* HgH2SeBr2 (Cmc21): r²SCAN+rVV10 shifted to the HSE06 gap refractive index along the a axis at 589 nm 2.22, index of refraction along b at a wavelength of 589 nm 2.20, n (E ∥ c, λ = 589 nm) 2.36
* Al2Fe3Ge (P63/mmc): DFT-r2SCAN plasma frequency 2.22 eV, square root of the mean-square Fermi velocity 2.80 ×10⁵ m/s, ρ0λ product 29.5 ×10⁻¹⁶ Ω m², lowest plasma frequency ωp 2.19 eV, plasma frequency along the direction where it is highest 2.28 eV, ρ × λ (best axis) 27.8 ×10⁻¹⁶ Ω m²
* ZnPbRb2F6 (Fm-3m): r²SCAN+SOC valence-band spin splitting 0.00 meV, spin-splitting coefficient αVB 0.00 eV Å, CB spin splitting 0.00 meV, spin-splitting coefficient α for conduction electrons 0.00 eV Å
* AmGa2Se4 (Cccm): r²SCAN+rVV10 calculated band-gap energy 0.14 eV
* Mn3O4F2 (P21/c): r²SCAN+U electron DOS effective mass 2.1 mₑ, effective DOS Nc (T = 300 K) 7.8e+19 cm⁻³, energy distance to the next-lowest conduction band with the same spin orientation 0.00 eV, separation between the spin-up and spin-down conduction band minima 1.76 eV, effective mass (holes) 3.8 mₑ, density of states effective mass of holes 3.3 mₑ
* Sb2P4O13 (C2/c): r²SCAN+rVV10 average Bader volume of Sb 17.3 Å³, average Bader volume of P 2.8 Å³, average Bader volume of O 15.3 Å³
* Co3VSc2 (R-3m): DFT-r2SCAN (remark: metallic, and in good metals electrons carry most of the heat) Wiedemann–Franz estimate of κe at T = 300 K 42 W/(m K), bulk/shear modulus ratio 2.47, longitudinal acoustic velocity 6.25 km/s, shear-wave speed cs 3.20 km/s, Debye velocity 3.59 km/s, Debye characteristic temperature 446 K, κL,min 1.2 W/(m K)
* AlVF5 (Immm): DFT-HSE06 calculated smallest direct gap 4.45 eV